DFT results

Calculations on GeO₂/Ge(111) interface with a nearby oxygen vacancy (a-GeO₂ side, 2.3 Å from interface 1, site with 2 Ge nearest neighbors) with TASK (remark: one site in one model; one charge is only metastable; the same calculation in HSE06 missed its lab check) yield a +2/+1 trap level above the germanium valence band edge of -0.72 eV, a +2/0 trap level above the germanium valence band edge of -1.11 eV and a +1/0 trap level above the germanium valence band edge of -1.49 eV.
With TASK, we obtain for interstitial H near the interface of Al2O3 on Ge(001) (2.2 Å into the amorphous Al2O3 from interface 2, the lower (001) face of Ge against Al2O3, bonded to 1 O at charge +1, bonded to 1 O at charge -1) (remark: one site in one model; the H stays a proton, with its electrons on the stack's own atoms; the same calculation in HSE06 missed its lab check) a +1/-1 trap level above the germanium valence band edge of 0.41 eV.
Calculations on interstitial H near the Ge(001)/HfO₂ interface (0.4 Å into the Ge from interface 2, the lower (001) face of Ge against HfO2, bonded to 1 O at charge +1, bonded to 1 O at charge -1) with TASK (remark: one site in one model; one charge is only metastable; its rebonding leaves an atom further out short of a bond; its depth differs with its charge; the same calculation in HSE06 missed its lab check) yield a +1/0 trap level above the germanium valence band edge of 2.56 eV.
With hybrid DFT (HSE06), we obtain for an O vacancy near the interface of SiO2 on Ge(001) (2.8 Å into the amorphous SiO2 from interface 2, at a site bonded to 2 Si) (remark: one site in one model; one charge is only metastable; not converged with the cell's size; this method missed its lab check) a +2/+1 trap level above the germanium valence band edge of -0.28 eV, a trap level depth Ec − Et for the +2/+1 transition, relative to Ec of germanium of 0.95 eV, an Et − Ev (+2/+1), a-SiO₂ of 3.40 eV, a trap level (+2/+1) below EC of a-SiO₂ of 4.07 eV, a +2/0 trap level above the germanium valence band edge of -1.04 eV and a trap level depth Ec − Et for the +2/0 transition, relative to Ec of germanium of 1.71 eV.